Simulation summary

- bare Si(100) in the p(2×2) buckled-dimer reconstruction, Cl atom (bonded to Si of the surface) of the adsorbed product of the step HfCl4 → HfCl3* + Cl*, adsorbed at a surface density of 0.85 × 10¹⁴ per cm²: r2SCAN ΔSCF on r2SCAN+rVV10 geometries (remark: its lab check passed, but had no case like this; the product may have lower forms) Cl 2p3/2 XPS peak position on a binding-energy scale zeroed at the adsorbate-free surface's vacuum level and calibrated with one measured line 204.03 eV
- α-cristobalite SiO2(101) with 4.9 single silanols per nm², Cl atom (in CH3Cl2HfO; bonded to Hf; Cl-Hf 2.34 Å) of the adsorbed product of the step O-HfCl3* + MeOH → O-HfCl2(OMe)* + HCl (earlier: HfCl4 binds at O-H and loses Cl as HCl), coverage 0.61 per nm²: r2SCAN ΔSCF on r2SCAN+rVV10 geometries (remark: its lab check passed, but had no case like this; the product may have lower forms) Cl 2p3/2 XPS peak position on a binding-energy scale zeroed at the adsorbate-free surface's vacuum level and calibrated with one measured line 204.42 eV
- Mo(110) slab with a p(2×1) array of O adatoms in threefold-coordinated hollows (½ monolayer), Cl atom (in Cl3MoO; bonded to Mo, and to Mo of the surface; one of 2 alike) of reacted MoOCl4 (split into Cl3MoO (on Mo and O) and Cl (on Mo)), adsorbed at a surface density of 0.89 × 10¹⁴ per cm²: PBEsol ΔSCF on r2SCAN+rVV10 geometries (remark: its lab check passed, but had no case like this; other products may be lower) binding energy of the Cl 2p3/2 photoemission line (zero at the Fermi level, calibrated using one measured line) 198.72 eV
- pristine ruthenium (0001) substrate, Cl atom (bonded to Hf) of intact adsorbed HfCl4, adsorbed at a surface density of 0.99 × 10¹⁴ per cm²: PBEsol ΔSCF on r2SCAN+rVV10 geometries (remark: its lab check passed, but had no case like this) binding energy of the Cl 2p3/2 photoemission line (zero at the Fermi level, calibrated using one measured line) 198.27 eV
- bare RuAl (110) substrate, Cl atom (in Cl3Hf; bonded to Hf, and to Ru of the surface) of reacted HfCl4 (split into Cl3Hf (on Al and Ru) and Cl (on Al and Ru)), adsorbed at a surface density of 1.00 × 10¹⁴ per cm²: PBEsol ΔSCF on r2SCAN+rVV10 geometries (remark: its lab check passed, but had no case like this; other products may be lower) binding energy of the Cl 2p3/2 photoemission line (zero at the Fermi level, calibrated using one measured line) 198.99 eV
- amorphous HfO$_{2}$ with 6.7 OH groups/nm², Cl atom (in Cl3Hf; bonded to Hf; one of 2 alike) of the adsorbed product of the step O-H* + HfCl4 → O-HfCl3* + HCl, adsorbed at a surface density of 0.84 × 10¹⁴ per cm²: r2SCAN ΔSCF on r2SCAN+rVV10 geometries (remark: its lab check passed, but had no case like this; one small patch, and a learned potential made the glass; the product may have lower forms) Cl 2p3/2 XPS peak position on a binding-energy scale zeroed at the adsorbate-free surface's vacuum level and calibrated with one measured line 203.13 eV
- Al$_{2}$O$_{3}$ (amorphous, 7.2 surface F per nm²), Cl atom (bonded to Ta; Cl-Ta 2.26 Å; one of 2 alike) of intact adsorbed TaCl5, adsorbed at a surface density of 0.90 × 10¹⁴ per cm²: HSE06 ΔSCF on r2SCAN+rVV10 geometries (remark: its lab check passed, but had no case like this; one small patch, and a learned potential made the glass; the surface is metastable, as it has a lower form; a bond of the surface opens) Cl 2p3/2 XPS peak position on a binding-energy scale zeroed at the adsorbate-free surface's vacuum level and calibrated with one measured line 205.66 eV
- amorphous InGaZnO$_{4}$ with 6.9 OH groups/nm², Cl atom (bonded to Al, and to Ga of the surface) of intact adsorbed AlCl3, adsorbed at a surface density of 0.86 × 10¹⁴ per cm²: PBEsol ΔSCF on r2SCAN+rVV10 geometries (remark: its lab check passed, but had no case like this; one small patch, and a learned potential made the glass; the surface is metastable, as it has a lower form; a bond of the surface opens) Cl 2p3/2 XPS peak position on a binding-energy scale zeroed at the adsorbate-free surface's vacuum level and calibrated with one measured line 203.98 eV